At the BEEF-vdW level, Sc2MnZrO6 (space group R3) shows a largest local magnetic moment (spin contribution) of 4.460 Bohr magnetons.
According to r²SCAN+D3(BJ), NbMo<sub>2</sub>Se<sub>4</sub>Te<sub>2</sub> (space group P-6m2) (+0.8% uniaxial strain parallel to [11-20]) has an a-axis lattice constant of 3.378 Å, a c-axis lattice parameter of 20.91 Å, a ρ<sub>calc</sub> of 6.837 g cm⁻³, an average nearest-neighbor distance of 2.620 Å, a minimum first-shell coordination distance d<sub>min</sub> of Te of 2.780 Å and a longest Te bond length in the first coordination shell of 2.781 Å.
According to vdW-DF-cx, MgLa<sub>2</sub>HfO<sub>6</sub> (space group R-3) has a computed electronic band gap of 4.4 eV.
According to r²SCAN, In<sub>4</sub>AlAs<sub>2</sub>Sb<sub>3</sub> (space group Imm2) has a computed electronic band gap of 0.2 eV.